LiNdP4O12 (space group C2/c) / r2SCAN meta-GGA / vibrational free energy (50 K): 98 meV/atom / vibrational free energy (100 K): 97 meV/atom / vibrational free energy (200 K): 89 meV/atom / vibrational free energy (298 K): 76 meV/atom / vibrational free energy (600 K): 6 meV/atom / vibrational free energy (1000 K): -138 meV/atom
MoGdO₄Br (space group P1̄, No. 2) / r2SCAN meta-GGA / vibrational free energy (50 K): 58 meV/atom / vibrational free energy (100 K): 55 meV/atom / vibrational free energy (200 K): 40 meV/atom / vibrational free energy (298 K): 16 meV/atom / vibrational free energy (600 K): -95 meV/atom / vibrational free energy (1000 K): -298 meV/atom